First-principles data

PBEsol ΔSCF on r2SCAN+rVV10 geometries run on bare MgO (100) substrate, C atom (bonded to H, N and 2 C; one of 2 alike) of intact adsorbed SiH3(NiPr2), adsorption density 0.71 nm⁻² (remark: its lab check passed, but had no case like this) finished: C 1s core ionization energy (relative to the vacuum level of the surface with no adsorbate, calibrated using one experimental peak) = 289.88 eV
LAK on r2SCAN geometries run on amorphous ternary oxide containing gallium and zinc in a mole ratio of 1 to 2, O atom (bonded to 1 Ga and 3 Zn at 1.93 to 2.03 Å), defect-free, melt-quenched sample 1 (remark: such values missed their lab check; a learned potential made the glass) finished: ¹⁷O quadrupole coupling constant (C_Q) = 1.55 MHz